compound & symmetry & theory & result & expt. \\
\hline
hexagonal perovskite cesium cadmium trichloride & - & r²SCAN+rVV10 & density 4.04 g/cm³; energy above competing phases -13 meV/atom; cohesive energy 3.07 eV/atom & density 3.96 g/cm³ (single crystal, measured density) \\
CaHg$_2$ & P6/mmm, #191 & r2SCAN & density 9.69 g/cm³; energy above competing phases -37 meV/atom; cohesive energy 1.53 eV/atom; states at Fermi level 0.42 per eV per atom & - \\
TlPd$_3$O$_4$ & Fm-3m, #225 & r2SCAN & density 8.77 g/cm³; energy above competing phases -94 meV/atom; cohesive energy 3.95 eV/atom & density 8.83 g/cm³ (cubic, calculated from lattice constant, X-ray density) \\
Be2GeF6 & C2 & r²SCAN+rVV10 & density 3.09 g/cm³; energy above competing phases 47 meV/atom; cohesive energy 4.95 eV/atom & - \\
Y$_3$Be$_2$Si$_4$ & P-62m, #189 & r2SCAN & density 4.12 g/cm³; energy above competing phases 14 meV/atom; cohesive energy 5.03 eV/atom; states at Fermi level 0.24 per eV per atom & - \\
pyrochlore lutetium digermanate & Fd-3m, #227 & r2SCAN & density 8.53 g/cm³; energy above competing phases -41 meV/atom; cohesive energy 6.14 eV/atom & - \\
ZrPdSb & Pnma, #62 & r2SCAN & density 8.97 g/cm³; energy above competing phases 29 meV/atom; cohesive energy 4.92 eV/atom; states at Fermi level 0.41 per eV per atom & - \\
RaSn3 & P63/mmc & r2SCAN & density 7.07 g/cm³; cohesive energy 3.24 eV/atom; states at Fermi level 0.436 per eV per atom & - \\
LaCu5PO & P4/nmm & r²SCAN+rVV10 & density 7.40 g/cm³; energy above competing phases 13 meV/atom; cohesive energy 4.90 eV/atom; states at Fermi level 0.28 per eV per atom & - \\
TlCaBr$_2$Cl & Amm2, #38 & r²SCAN+rVV10 & density 4.29 g/cm³; energy above competing phases 66 meV/atom; cohesive energy 3.63 eV/atom & - \\
L12 Ni$_3$Sn & - & r2SCAN & density 9.76 g/cm³; energy above competing phases 6 meV/atom; cohesive energy 4.43 eV/atom; states at Fermi level 0.53 per eV per atom & - \\
Sc$_3$Hg$_3$CN & P3m1, #156 & r²SCAN+rVV10 & density 9.21 g/cm³; energy above competing phases -8 meV/atom; cohesive energy 4.32 eV/atom; states at Fermi level 0.53 per eV per atom & - \\
lithium thulium oxide & Pnma, #62 & r2SCAN & density 7.36 g/cm³; energy above competing phases -22 meV/atom & - \\
AuSn$_4$ & P4/mcc, #124 & r²SCAN+rVV10 & density 9.01 g/cm³; energy above competing phases 130 meV/atom; cohesive energy 3.47 eV/atom; states at Fermi level 0.42 per eV per atom & AuSn4 (η, PtSn4 type, Aea2): density 9.2 g/cm³ \\
AlB2-type TiB2 & P6/mmm & r2SCAN & density 4.52 g/cm³; energy above competing phases -259 meV/atom; cohesive energy 6.79 eV/atom; states at Fermi level 0.12 per eV per atom & density 4.5 g/cm³ (hexagonal, hP3), cohesive energy 445 kcal/mol, or 6.43 eV per atom (derived from the formation enthalpy) \\
SrHgSiS4 & Ama2 & r²SCAN+rVV10 & density 4.43 g/cm³; energy above competing phases -17 meV/atom; cohesive energy 4.00 eV/atom & - \\
NaCaBe$_2$As$_4$ & P4mm, #99 & r²SCAN+rVV10 & density 4.19 g/cm³; energy above competing phases 55 meV/atom; cohesive energy 3.48 eV/atom; states at Fermi level 0.28 per eV per atom & - \\
AcPdSn & P-6m2, #187 & r2SCAN & density 9.06 g/cm³; energy above competing phases -26 meV/atom; cohesive energy 4.55 eV/atom; states at Fermi level 0.65 per eV per atom & - \\
CsClF & I4/mmm, #139 & rev-vdW-DF2 & density 3.65 g/cm³ & - \\
Na3Li2Bi4 & I4/mmm & PBE & density 6.40 g/cm³; energy above competing phases 10 meV/atom; cohesive energy 2.20 eV/atom; states at Fermi level 0.28 per eV per atom & - \\
KPt$_2$B$_2$ & Cmcm, #63 & r2SCAN & density 7.43 g/cm³; energy above competing phases -109 meV/atom; cohesive energy 5.36 eV/atom; states at Fermi level 0.18 per eV per atom & - \\
HfAsI & P3m1, #156 & r²SCAN+D4 & density 7.22 g/cm³; energy above competing phases 197 meV/atom & - \\
Rh$_3$Te$_4$ & C2/m, #12 & r2SCAN & density 8.75 g/cm³; energy above competing phases -2 meV/atom; cohesive energy 4.06 eV/atom; states at Fermi level 0.41 per eV per atom & - \\
PtZnGe & P42/mmc & r2SCAN & density 10.67 g/cm³; cohesive energy 4.09 eV/atom; states at Fermi level 0.404 per eV per atom & - \\